Computed values

According to DFT-r2SCAN, Br trapped at a vacancy of Co in CoAl (Pm-3m) (Br next to 8 Al and 6 Co) (remark: run without spin, though r2SCAN would give the crystal moments) has a shortest Br-Al interatomic distance of 2.58 Å, a shortest Br-Co interatomic distance of 2.86 Å and a Br–vacancy distance (vacancy on the nearest ideal Co site) of 0.00 Å.